Cd2 P1 S6 Sb1, neutral Sb_Cd center in a sheet, 30 atoms/cell | DFT-PBEsol (remark: doubtful) | electron work function: 4.8 eV
Cs2 I6 Sn1 in Fm3̄m, (111) face, 6.7 Å thick layer | DFT-PBE | E_vac − E_CBM: 5.2 eV